DFT results

Crystal, Symmetry, Method, K0 [GPa]
KPtGaSe4, "Pnma, #62", r2SCAN+rVV10, 35
CsSrRu4As4, "P4/mmm, #123", r2SCAN+rVV10, 65